Computed values

[PET-MAD, in a cluster expansion on structures that the potential relaxed and DFT didn't] ScHfSi2 in No. 38, pair: Hf Sc (remark: not scaled to DFT): share of antisites at 1000 K by a learned potential's cluster expansion, scaled to DFT = 50 %, ordering energy by a learned potential's cluster expansion, scaled to DFT = -7 meV per atom